Pd4Ge (space group P2/m) / HISS / computed E<sub>g</sub>: 0.00 eV
ZrPt<sub>2</sub>S<sub>2</sub>Se<sub>4</sub> (space group #156) / DFT (LDA) / average DOS within approximately ±0.2 eV of the Fermi level: 0.160 states/eV per atom
Hf<sub>2</sub>AgCu (space group #99) / DFT (PBEsol) / elastic Debye temperature θ<sub>D</sub>: 278.9 K
ZrHf<sub>2</sub>S<sub>2</sub>Se<sub>4</sub> (space group #12) / hybrid DFT (HSE06) (remark: doubtful: it includes the strain energy of another functional's geometry) / enthalpy of formation: -1.61 eV per atom